DFT results

| compound | space group | case | method | remark | highest zone-center phonon [cm-1] |
|---|---|---|---|---|---|
| CaZn2P2 | #164 | on the lattice of CaZn2As2 | PBEsol | without LO-TO splitting | 269 |
| AgNi2Sn | Fm-3m | - | SevenNet-l3i5 (machine-learned potential) | without LO-TO splitting | 185 |